{"formula": "O vacancy near the interface of orthorhombic HfO2(100) on amorphous Al2O3", "case": "at a depth of 1.3 Å in amorphous Al2O3 from interface 1, 3-fold coordinated by Al", "xc": "hybrid DFT (HSE06)", "remark": "one site in one model; this method missed its lab check", "27Al isotropic hyperfine interaction at the main spin-bearing atom, charge state +1 [MHz]": 882.8}